DFT results

Within SevenNet-l3i5+D3(BJ) (machine-learned potential), ordered Mg0.75Zn0.25F2 (#47) is found to have a ΔEf of -3.30 eV atom⁻¹.